First-principles data

anti-CdI2-type Ag2O / DFT-PBEsol / resistivity from phonons at 300 K (in the basal plane) 36.08 μΩ cm / resistivity from phonons at 300 K (along c) 33.64 μΩ cm / electron-phonon coupling constant λ 0.524 / electrons' mean free path at 300 K 3.187 nm
ZrHfCN in P3m1, no. 156 / DFT-r2SCAN / bulk modulus 245 GPa
NiW3 in Pm-3m, no. 221 / DFT-PBE / density of states within about 0.2 eV of the Fermi level 0.800 states/eV per atom / mean Fermi velocity 5.207 10⁵ m/s
GaBAs2 in R3m, no. 160, (0001) plane strained biaxially by -2.25%, remaining dimensions unchanged / DFT-PBEsol / energy relative to the unstrained cell 14.40 meV/atom / mean in-plane stress, positive in tension -5.495 GPa